DFT results

- EI fragmentation Mo(CO)₄(PF₃) + e⁻ → [PF₃]⁺ + Mo(CO)₄ + 2e⁻ (gas phase): r²SCAN-D4//ωB97X-D3(BJ) (remark: not checked against measurements) thermochemical threshold energy at 0 K 12.54 eV
- cubic SiGe (No. 216), Si recoil, individual trajectory, 144-atom cell, T = 0 K, struck atom bound to 4 Ge atoms and given 15.7 eV of kinetic energy, directed about 3° from [111] and 3° from the direction of a bonding partner, Ge atom 2.4 Å forward along the recoil axis at a lateral offset of 0.1 Å: r2SCAN meta-GGA (remark: not checked against measurements) potential energy over the perfect crystal's (at the trajectory's highest frame) 13.39 eV
- Si(100)-(2×1), with one OH and one H on each dimer, and every OH on the same side of the row versus amorphous HfO2 with 6.7 OH per nm², initial uptake of MoO2Cl2 after the inhibitor (dimethylamino)trimethylsilane (100 Pa; a layer with a one-molecule gap in each cell wherever it stays), at 10 Pa precursor: transition-state theory on optB88-vdW//r²SCAN+rVV10 (no better than guessing on published processes) (remark: r2SCAN+rVV10 missed its lab check on sticking probabilities; first steps on ideal surfaces, not a film's selectivity; one patch of a glass that a learned potential made; this approach missed its lab check on selectivity; uptake on hydroxylated Si is rough) log10 of the uptake rate on hydroxylated Si over that on HfO2 (250 °C) -4.7
- GaN (No. 186), ordered Sc-for-Ga substitution (1 per 4 Ga sites), wurtzite-type, uncharged Ga$_{3}$ScN$_{4}$ cell in space group P3m1 with full (0001) monolayers of Sc: RPBE mean lattice constant a (of the host's cell) 3.316 Å, mean lattice constant c (of the host's cell) 5.368 Å
- bare (111)-oriented rhodium surface, surface Rh atom (bonded to 9 Rh, and to N of the adsorbate; 0.2 Å above the adsorbate-free surface's top heavy atom; one of 2 alike) beside intact adsorbed Sn(NMe2)4, adsorbed at a surface density of 1.01 × 10¹⁴ per cm²: r²SCAN ΔSCF on r²SCAN+rVV10 geometries (remark: its lab check passed, but had no case like this; partly dissociated, with a bond stretched by over 18%; at best metastable, as a reacted form is lower) core-level Rh 3d5/2 binding energy (from the Fermi level, calibrated to one measured line) 307.25 eV, core-level Rh 3d5/2 binding-energy shift (relative to the substrate's own line) 0.03 eV, initial-state part of the Rh 3d5/2 shift (relative to the substrate's own line) -0.19 eV, final-state (screening) part of the Rh 3d5/2 shift (relative to the substrate's own line) 0.22 eV
- In-Ga-Zn oxide (amorphous, 1:3:6 metal atomic ratio), O atom (bonded to 4 Zn at 1.93 to 2.15 Å), melt-quench model no. 4, without defects: HSE06 on r²SCAN geometries (remark: such values missed their lab check; a learned potential made the glass; the sign means little, as η is near 1) quadrupole coupling C_Q of ¹⁷O 2.12 MHz
- InGaZnO4 (R3m) with Nb on 25% of the Ga sites (3.1×10²¹ cm⁻³), crystal with Ga and Zn in separate layers, periodic array of neutral dopants, at the undoped r2SCAN lattice, site symmetry m, no spin-orbit coupling: LAK on r²SCAN geometries (remark: not checked against measurements; another form is close in energy, and other methods may prefer it; one dopant per cell can't show mixed charge states; dopant states pin the Fermi level, so the carrier count is an estimate) number of free electrons per dopant 0.72
- dried amorphous SiO2, with strained, exposed Si and 1.4 free OH per nm², band of the Si-O stretch of OH bonded to Si (mixed with the motion of the slab's own bonds; 2 modes per cell), 1.5 nm² cell: r²SCAN+rVV10 (remark: one small patch, and a learned potential made the glass) mean length of the stretching bonds 1.619 Å, Cartesian force constant between the bond's two atoms (along the bond) 28.5 eV/Å², share of the named motion in the band 64 %
- the reactant complex of the gas-phase protolysis Al(CH3)3 + H2O2 → Al(CH3)2(OOH) + CH4, singlet: r²SCAN-D4//ωB97X-D3(BJ) (remark: not checked against measurements) enthalpy at 298 K relative to the separated reactants -68.9 kJ/mol
- NbCl$_{5}$ on H-precovered Ru(0001) at one monolayer, H in fcc hollows, molecular adsorption, coverage 0.99 nm⁻²: rev-vdW-DF2 (remark: not checked against measurements) adsorption energy (negative if bound) -0.50 eV
- H-terminated Si(001)-(2×1) except at the reaction site, reaction GeH2(g) → GeH2* (addition to dangling bonds; the Ge atom bridges the two sites) at the two atoms of one dimer (bare Si and bare Si), surface cell area 2.36 nm²: RPBE//r²SCAN+rVV10 (remark: not checked against measurements; one of the step's bonds has already formed) adsorption energy before reaction (negative if bound) -1.31 eV
- Mo_2 cluster supported on a MoS$_{2}$ monolayer, most stable configuration found, no reaction with the surface: HSE06+D3(BJ)//r²SCAN+rVV10 (remark: the same calculation in r2SCAN+rVV10 missed its lab check; rests on an intact structure that is metastable against reacting with the surface) binding energy per atom against isolated adatoms (positive if bound) 0.70 eV, energy to detach one atom as an isolated adatom 1.41 eV, binding energy per atom against free atoms (positive if bound) 2.17 eV
- Pca21-phase Hf$_{0.5}$Zr$_{0.5}$O$_{2}$ doped with 6.25% La and 6.25% Ga (cation-site basis) and containing 3.12% compensating O vacancies (O-site basis), no applied stress, one quasirandom Hf$_{14}$Zr$_{14}$La$_{2}$Ga$_{2}$O$_{62}$ supercell, lowest-energy route found for polarity inversion of 32 f.u., path unconstrained: HSE06 on r²SCAN+rVV10 geometries calculated band gap (at the transition state) 5.1 eV
- N-terminated rock-salt TaN(111) / MnP-type NiSi(010) junction, bottom layer named first, 10:3 surface-cell coincidence, residual strain ≤ 1.7%, close-packed rows at 7° to those of the preceding crystal: r2SCAN meta-GGA (remark: this method missed its lab check; an idealized interface) work of adhesion (between the lower TaN and the upper NiSi) 1.40 J/m²
- In-Ga-Zn oxide (amorphous, 1:1:4 metal atomic ratio), H atom (neighbours Ga at 1.65 Å (which has 3 O), Zn at 1.72 Å (3 O); nearest O at 2.79 and 2.80 Å) at an O vacancy holding one H (charge -1; as H on metal; the missing O was bonded to 2 Ga and 1 Zn; nearest metals Ga at 1.8 Å, Zn at 1.9 Å, Ga at 2.7 Å, Ga at 3.1 Å and Ga at 3.4 Å): LAK on r²SCAN geometries (remark: such values missed their lab check, which had only other elements; a learned potential made the glass; it may ionize in a larger cell; metals trap two of the electrons, and in HSE06 such forms are almost never as stable as charge +1) quadrupole coupling C_Q of ²H 0.085 MHz, field-gradient asymmetry η 0.18
- gas-phase dissociation InH2Ph → InHPh + H: r²SCAN-D4//ωB97X-D3(BJ) (remark: not checked against measurements) bond dissociation energy at 0 K 2.93 eV
- gas-phase reaction InCl3(PH3) → InCl3 + PH3: CCSD(T)//PBE0-D3(BJ) bond dissociation enthalpy at 298 K 65.7 kJ/mol
- Ge-Ge bond oxidation by HO$_{2}$⁻ in water (Ge cluster model Ge(OH)$_{3}$-GeH$_{3}$), microsolvated by 3 additional H2O, c(etchant) = 1 mol/L, oxidation in multiple steps: ωB97M-V/SMD//B3LYP-D4 (remark: this method missed its lab check; probably too high, as this functional overestimates saddles with a long O-O bond; ωB97M-V's barriers for Ge and SiGe are far above those from measured etch rates) Gibbs energy barrier at 25 °C (largest rise from the reactants or any minimum reached first) 74.5 kJ/mol, log10 of the Eyring rate per bond in s⁻¹ (25 °C, 1 mol/L of etchant) -0.3, log10 of the second-order Eyring rate constant per bond in L mol⁻¹ s⁻¹ (25 °C, dilute limit) -0.3
- indium substituting for tin in a free-standing black-phosphorus-like puckered SnS monolayer: HSE06 hybrid DFT (remark: one charge is never the lowest in HSE06 (negative U); such values missed their lab check) transition level above valence band (+1/0) 1.09 eV, transition level below conduction band (+1/0) 1.14 eV, transition level relative to the vacuum level (+1/0) -4.12 eV, transition level above valence band (0/-1) 1.05 eV, transition level below conduction band (0/-1) 1.18 eV, transition level relative to the vacuum level (0/-1) -4.16 eV
- gas-phase dissociative electron attachment e⁻ + SiHEt2 → SiEt2 + H⁻: ωB97M-V//ωB97X-D3(BJ) (remark: not checked against measurements) thermochemical threshold energy at 0 K 1.91 eV
- amorphous In-Ga oxide (In:Ga = 1:5), O atom (bonded to 3 Ga; 3.00 Å from the defect) at an O vacancy holding one H (charge +1; as H on metal; the missing O was bonded to 3 Ga; nearest metals Ga at 2.0 Å, Ga at 2.2 Å, Ga at 2.7 Å, Ga at 3.0 Å and Ga at 3.3 Å): LAK on r²SCAN geometries (remark: such values missed their lab check; a learned potential made the glass; includes a lasting rearrangement of the glass) quadrupole coupling C_Q of ¹⁷O 5.12 MHz
- gas-phase dissociative ionization e⁻ + MoCpCl → MoCl + Cp⁺ + 2 e⁻: ωB97M-V//ωB97X-D3(BJ) (remark: not checked against measurements) thermochemical threshold energy at 0 K 12.15 eV
- melt-quenched amorphous InGaZnO$_{4}$ (quench rate 3 K/ps), O atom (bonded to 1 In and 3 Zn; 3.21 Å from the defect) at an O vacancy holding two H (charge +2; as one H on metal and a hydroxyl; the missing O was bonded to 3 In and 1 Zn; nearest metals In at 2.1 Å, In at 2.1 Å, In at 2.6 Å, Zn at 2.7 Å and Ga at 3.2 Å): r2SCAN meta-GGA (remark: not checked against measurements; a learned potential made the glass; without the cell's charged background, about 0.2 eV higher per unit of positive charge; with the core hole its sign may differ) initial-state O 1s binding-energy shift (relative to its element's mean in the defect-free film) -0.21 eV, initial-state O 1s binding-energy shift (relative to the same atom without the defect) 0.03 eV
- complexation reaction [MoO$_{2}$(OH)$_{2}$(H$_{2}$O)] + C$_{6}$H$_{6}$O → [MoO$_{2}$(C$_{6}$H$_{5}$O)(OH)(H$_{2}$O)$_{2}$] in water, ligand, in any protonation state: phenolate: PBE0-D3(BJ)/SMD//B3LYP-D4 with 12 explicit outer waters (remark: not checked against measurements, and ωB97M-V/SMD's mean absolute error on binding constants is 1.8 log units) log10 of the equilibrium constant at 25 °C 0.7
- bare Ir(111), reaction CoCp(CO)2 → Co(C5H5)(CO)* + CO* (dissociative adsorption), 1.02 nm² cell: r²SCAN+rVV10 (remark: this method missed its lab check on barriers; a lower path may exist; no saddle was found) activation barrier (from the start of the path) 0.00 eV
- otherwise clean AlN(11-20) surface, reaction H* + H* → H2(g) (recombinative desorption) at two bonded surface atoms (Al-H and N-H), surface cell area 1.07 nm²: ωB97M-V//r²SCAN+rVV10 (remark: r2SCAN+rVV10 missed its lab check on barriers) activation barrier 1.71 eV, reverse barrier (from the adsorbed products) 1.02 eV
- theta-CuGa2 (P4/mmm), r2SCAN structure: LAK + Boltzmann transport with a constant relaxation time (remark: the same calculation in r2SCAN missed its lab check on Hall coefficients for a constant mean free path; a component's sign depends on the scattering that is assumed) ordinary weak-field Hall coefficient at 295 K (negative if electron-like) (field along a) -0.440 ×10⁻¹⁰ m³/C, ordinary weak-field Hall coefficient at 295 K (negative if electron-like) (field along c) 0.252 ×10⁻¹⁰ m³/C, ordinary weak-field Hall coefficient at 295 K (negative if electron-like) (averaged over directions) -0.209 ×10⁻¹⁰ m³/C
- initially clean Al(111) after adsorption of 4.8 Br atoms per nm², reaction HBr(g) → Br(surface) + 1/2 H2(g), surface unit cell of 0.83 nm²: r²SCAN+rVV10 (remark: this method missed its lab check; a rebuilt layer, which a real surface needn't reach) mean reaction energy (from zero up to this coverage) -1.37 eV
- reaction MoCl4(g) + 3/2 Si2H6(g) → MoSi2(s) + SiCl4(g) + 9/2 H2(g): rev-vdW-DF2 (remark: this method missed its lab check, putting depositions too far uphill) electronic reaction energy -4.67 eV, reaction free energy with each gas at 1 bar (200 °C) -5.89 eV, reaction free energy with each gas at 1 bar (300 °C) -6.11 eV, reaction free energy with each gas at 1 bar (400 °C) -6.34 eV
- decomposition of chemisorbed or physisorbed SiClI$_{2}$ to surface-bound SiI$_{2}$ and Cl on Co/Si-terminated CoSi$_{2}$(110): harmonic transition-state theory on rev-vdW-DF2 (remark: this method missed its lab check on barriers) log10 of the forward rate constant in s⁻¹ (200 °C) 8.3, log10 of the forward rate constant in s⁻¹ (300 °C) 9.0, log10 of the forward rate constant in s⁻¹ (400 °C) 9.6
- anatase (TiO$_{2}$), oxygen–titanium divacancy ($\mathrm{v_{O}}$–$\mathrm{v_{Ti}}$), charge -1, spin 1/2, about Cs symmetry, nucleus: O with 3 Ti at 1.94 to 1.98 Å, 2.65 Å from the atom with the most spin, mean of 2 alike: PBEsol on HSE06 geometries (remark: this charge is never the stable one) isotropic ¹⁷O hyperfine coupling a -9.01 MHz, axial ¹⁷O hyperfine coupling b (A∥ = a + 2b) -10.9 MHz, quadrupole coupling eQVzz/h of ¹⁷O -1.08 MHz, net spin on the atom (in its Voronoi cell) 0.069 electrons
- bare InP(110), C atom (bonded to 2 O and C) of intact adsorbed acetic acid, coverage 0.68 per nm²: HSE06 ΔSCF on r²SCAN+rVV10 geometries (remark: its lab check passed, but had no case like this; less sure, as electrons probably drifted into a level that the hole pulls down) core-level C 1s binding energy (from the vacuum level of the adsorbate-free surface, calibrated to one measured line) 294.08 eV